Simulation summary

We ran vdW-DF-cx on NbVS₂Se₂ (No. 156) (same cell size and shape as MoNbS₂Se₂) and found that its D(E) averaged from about 0.2 eV below to about 0.2 eV above EF is 0.671 states/eV per atom, its near-EF spin polarization is -18.83 % and its largest atomic spin magnetic moment is 0.785 Bohr magnetons.
When Al₄AsSb₃ (No. 160) is calculated with PET-OMat-S (machine-learned potential) (remark: without LO-TO splitting), the highest optical phonon frequency at Γ is 351 1/cm.
We ran HSE06@PBE on Ag3SnP7 (P21/m) (+3% biaxial strain in the (001) plane) and found that its computed lowest direct band-gap energy E_dir is 1.314 eV.
We ran WC on Hg₇Mo (No. 225) (remark: doubtful) and found that its D(E) averaged from about 0.2 eV below to about 0.2 eV above EF is 0.263 states/eV per atom.
We ran WC on GeSiO₄ (No. 65) and found that its computed lowest direct band-gap energy E_dir is 2.621 eV.
We ran vdW-DF on an isolated sheet of WNbSe₄ (ε_biax = +1% in plane) and found that its vacuum work function is 5.5 eV.
We ran PET-OMat-S (machine-learned potential) on Ge₃Sb₄ (No. 176) (remark: without LO-TO splitting) and found that its highest optical phonon frequency at Γ is 202 1/cm.
We ran PBE on BiTaO₄ (bismuth tantalate) (No. 36) and found that its directionally averaged hole effective mass (harmonic mean) is 1.445 mₑ.
We ran PBEsol on Nb₅TaAs₂P₄ (No. 44) and found that its formation energy per atom is -1.0 eV per atom.
When TiCoGe (P-62m) is calculated with PET-OMat-S (machine-learned potential), the mean atomic volume is 14 Å3/atom.
When Sn₃HfO₈ (No. 38) is calculated with PBE (remark: doubtful: it includes the strain energy of another functional's geometry), the formation energy per atom is -2.0 eV per atom.
We ran PBEsol on FeCu₂SSe₂ (No. 156) (under uniaxial strain of +1% in the [112̄0] direction) and found that its net magnetization is 0.3 μB per atom.
We ran PBEsol on Zr₃CN₂ (No. 164) (under uniaxial strain of +1.5% in the [11̄00] direction) and found that its a-axis lattice constant is 3.286 Å, its unit-cell parameter c is 7.906 Å, its density is 7.109 g/cm³, its average nearest-neighbour interatomic distance is 2.283 Å, its smallest first-neighbour distance of zirconium is 2.273 Å and its longest Zr–X distance (X = first-shell neighbor) is 2.347 Å.
When TaVC₂ (No. 166) (+1% (0001) biaxial strain, out-of-plane dimension fixed) is calculated with PET-MAD-S 1.6 (machine-learned potential), the strain energy is 3.298 meV per atom and the mean in-plane stress (negative in compression) is 5.176 GPa.
When AlLaPAs (No. 156) (same cell size and shape as InAlPAs) is calculated with MACE-MPA-0 (machine-learned potential), the lowest zone-center optical phonon frequency (negative if imaginary) is -58.81 1/cm.
When BiPtRhLi (No. 216) is calculated with WC, the computed energy band gap is 0.0 eV.